r2SCAN+rVV10 predicts that polar orthorhombic (Pca21) ZrO2 (clamped to the polar phase's (111) plane at +3% biaxial strain, in its own lowest orientation) (remark: not checked against measurements) has a shortest lattice parameter of the pseudocubic cell of 5.125 Å, an intermediate pseudo-cubic cell parameter of 5.130 Å and a longest pseudocubic axis of 5.344 Å.

a collision-limit estimate on r2SCAN-D4//PBE0-D3(BJ) gives the gas-phase reaction [Ge(OEt)2]2 → 2 Ge(OEt)2 (remark: not checked against measurements) a log10 of an upper bound on the high-pressure rate constant in s⁻¹ at 200 °C of 8.3, a log10 of an upper bound on the high-pressure rate constant in s⁻¹ at 300 °C of 10.3 and a log10 of an upper bound on the high-pressure rate constant in s⁻¹ at 400 °C of 11.7.